r2SCAN+rVV10 predicts that an atomically thin sheet of NiC2N2S2 has an ionization potential of 5.70 eV.
WC gives an atomically thin sheet of CrSBr (uniaxial strain εyy = -2.4%, y in-plane and ⊥ shortest lattice vector) an ionization potential of 5.86 eV.
r2SCAN+rVV10 gives an atomically thin sheet of MnBiSbTe4 an ionization potential of 4.84 eV.
r2SCAN+rVV10 gives an atomically thin sheet of W2Se3Te (strained +1% along both in-plane axes) (remark: doubtful) an ionization potential of 5.46 eV.
DFT-HSE06 gives an atomically thin sheet of SnSe an ionization potential of 4.35 eV.
HSE06@PBE predicts that a sheet of Ga4N3Cl3 (-1% uniaxial strain along a shortest lattice vector) (remark: doubtful) has an ionization potential of 7.44 eV.
DFT-HSE06 predicts that an atomically thin sheet of GaTeCl has an ionization potential of 7.17 eV.
HSEsol predicts that a sheet of GeBi2Se2Te2 (remark: doubtful) has an ionization potential of 6.32 eV.
DFT (LDA) gives a sheet of SnGeSb4Te8 (+1% biaxial strain in its plane) an ionization potential of 4.94 eV.
revPBE gives an atomically thin sheet of P (strained +1.6% along both in-plane axes) an ionization potential of 5.06 eV.
DFT-PBEsol gives an atomically thin sheet of SnZnTe2 (strained +3% along both in-plane axes) (remark: doubtful) an ionization potential of 5.66 eV.
DFT (LDA) predicts that a sheet of SbOBr has an ionization potential of 7.15 eV.